Simulation summary

Formula & Symmetry & Case & Theory & Remark & Result \\
\hline
VPt₈ & I4/mmm, no. 139 & - & GGA-PBEsol & - & density of states N(E) averaged over approximately EF ± 0.4 eV 1.017 states/eV per atom \\
Hf₃Zr₃PdSb₂ & P31m, no. 157 & - & OFR2 & - & density of states N(E) averaged over approximately EF ± 0.4 eV 0.671 states/eV per atom \\
Sc₄In₂O & I4/mmm, no. 139 & - & HISS & - & density of states N(E) averaged over approximately EF ± 0.4 eV 0.330 states/eV per atom \\
RuCoCu2Al6 & P3m1 & - & HSE12s & - & density of states N(E) averaged over approximately EF ± 0.4 eV 0.314 states/eV per atom \\
PdAgBr₆ & C2/m, no. 12 & - & vdW-DF2 & - & density of states N(E) averaged over approximately EF ± 0.4 eV 0.491 states/eV per atom \\
HfZrTa₂Ge₂ & I4mm, no. 107 & neutral Zr_Ta center, periodic cell with 30 atoms & BEEF-vdW & - & density of states N(E) averaged over approximately EF ± 0.4 eV 0.538 states/eV per atom \\
Zr₄In₂N & I4₁/amd, no. 141 & Mo_Zr center (14-fold site), 1 out of 16 & r²SCAN & - & density of states N(E) averaged over approximately EF ± 0.4 eV 0.577 states/eV per atom \\
Co₂Al₅ & P6₃/mmc, no. 194 & - & r2SCAN+SOC & doubtful: the average over energy may be far from the value at the Fermi level itself, and can even change the other way & density of states N(E) averaged over approximately EF ± 0.4 eV 0.256 states/eV per atom \\
La₂Pd₅Ge₂ & P4/mmm, no. 123 & - & BEEF-vdW & - & density of states N(E) averaged over approximately EF ± 0.4 eV 0.475 states/eV per atom \\
Hf₃TaS₇Se & P3m1, no. 156 & neutral V_Hf center (site 3 of 3), periodic cell with 36 atoms & vdW-DF-C09 & - & density of states N(E) averaged over approximately EF ± 0.4 eV 0.309 states/eV per atom \\
V₃Sn & P4/mmm, no. 123 & - & HSE & - & density of states N(E) averaged over approximately EF ± 0.4 eV 0.665 states/eV per atom \\
Cu₂ZnAlSe₄ & I4̄2m, no. 121 & neutral V_Zn center, periodic cell with 32 atoms & r²SCAN & - & density of states N(E) averaged over approximately EF ± 0.4 eV 0.580 states/eV per atom \\
pyrite-type ruthenium oxide & - & C_O center, 1 out of 16 & WC & - & density of states N(E) averaged over approximately EF ± 0.4 eV 0.554 states/eV per atom \\
Heusler Co₂FeSi & - & W_Si center, 1 out of 8 & HSE & - & density of states N(E) averaged over approximately EF ± 0.4 eV 0.191 states/eV per atom; spin polarisation near the Fermi level 82.70 %; M_tot per cell 49.99 μB; maximum site-projected spin moment 3.351 μB \\
La3Rh2In3 & P-62m & - & HSE & - & density of states N(E) averaged over approximately EF ± 0.4 eV 0.585 states/eV per atom; Voigt–Reuss–Hill shear modulus 25.73 GPa; Hill Young's modulus EH 68.78 GPa; stiffness matrix element C11 101.4 GPa; stiffness matrix element C12 55.67 GPa; stiffness matrix element C13 57.21 GPa \\
ScHf₅C₆ & C2/m, no. 12 & Zr_Hf center (site 1 of 3), 1 out of 20 & HSE12s & - & density of states N(E) averaged over approximately EF ± 0.4 eV 0.196 states/eV per atom \\
Zr₅S₈ & R3̄m, no. 166 & Cl_S center (4-fold site), 1 out of 32 & GFN1-xTB (tight binding) & doubtful: it relaxed to a cell whose proportions differ from the given one's by over 8% & density of states N(E) averaged over approximately EF ± 0.4 eV 2.351 states/eV per atom \\
BaPd₃Ga₄ & P4/mmm, no. 123 & - & SG4 & - & density of states N(E) averaged over approximately EF ± 0.4 eV 0.464 states/eV per atom \\
Pd18Tl2In25 & R3m & far pair & GGA-PBEsol & - & density of states N(E) averaged over approximately EF ± 0.4 eV 0.275 states/eV per atom; pair interaction energy (negative = attractive) 0.007 eV \\
tantalum(IV) sulfide (TaS₂) & R3̄m, no. 166 & Cu_Ta center, 1 out of 8 & r2SCAN+rVV10 & - & density of states N(E) averaged over approximately EF ± 0.4 eV 0.443 states/eV per atom \\
MgNbRuNi & F-43m & - & r²SCAN & - & density of states N(E) averaged over approximately EF ± 0.4 eV 0.714 states/eV per atom \\
MoRu₂Ni & P4/mmm, no. 123 & Pd_Ni center, 1 out of 8 & r²SCAN & - & density of states N(E) averaged over approximately EF ± 0.4 eV 0.764 states/eV per atom \\
Ta₂NbWCo₈ & P3m1, no. 156 & neutral V_Ta center (next to 12 Co, 3 Ta and 1 W), periodic cell with 36 atoms & HSE & - & density of states N(E) averaged over approximately EF ± 0.4 eV 0.519 states/eV per atom; spin polarisation near the Fermi level -7.51 %; M_tot per cell 50.91 μB; maximum site-projected spin moment 2.182 μB \\
Hf2WGa3 & R-3m & - & LDA & - & density of states N(E) averaged over approximately EF ± 0.4 eV 0.543 states/eV per atom \\